First-principles data

formula	space group	method	n-type doping limit below the conduction band minimum [eV]	lowest Fermi level attainable by p-type doping, referenced to the VBM [eV]	lower of the two doping limits, each measured into the gap from its band edge [eV]
MgCd2Se3	No. 44	the study of doping limits (r2SCAN, against HSE06's band edges)	-0.69	0.09	-0.69